Computed values

r²SCAN on r²SCAN+rVV10 geometries gives bare α-quartz SiO2(0001), closed by siloxane bridges an electronic dielectric constant (in the middle of a thin slab, along its normal) of 2.4.

DD-PBE0 predicts that amorphous In–Si mixed oxide, In:Si = 5:1 in at.% (remark: a learned potential made the glass; not checked against measurements) has an electronic dielectric constant of 3.65.

r²SCAN on r²SCAN+rVV10 geometries gives hydroxylated monoclinic HfO2(-111), with 2.3 terminal OH and 2.3 bridging OH per nm² an electronic dielectric constant (in the middle of a thin slab, along its normal) of 4.4.

r²SCAN on r²SCAN+rVV10 geometries gives β-Si3N4(0001) with 6.0 Cl and 6.0 NH per nm² an electronic dielectric constant (in the middle of a thin slab, along its normal) of 4.1.

DD-PBE0 predicts that amorphous Al-Sn-Zn oxide (Al:Sn:Zn = 1:2:4) (remark: a learned potential made the glass; not checked against measurements) has an electronic dielectric constant of 3.48.

DFT-r2SCAN gives amorphous In-Ga-Zn-O (In:Ga:Zn = 2:1:1) (remark: a learned potential made the glass) an electronic dielectric constant of 4.17 and a density of 6.10 g/cm³.

DFT-r2SCAN predicts that amorphous In-Ga-Zn-O (In:Ga:Zn = 1:2:1) (remark: a learned potential made the glass) has an electronic dielectric constant of 3.85 and a density of 5.66 g/cm³.